With HSE, we obtain for the (010) surface of In4GaAs5 [Imm2] (10.8 Å film) an IP of 5.2 eV.

With PBE+D3, we obtain for the (100) surface plane of LaCuOSe (lanthanum copper oxyselenide) [No. 129] (slab thickness = 6.1 Å) an IP of 3.3 eV.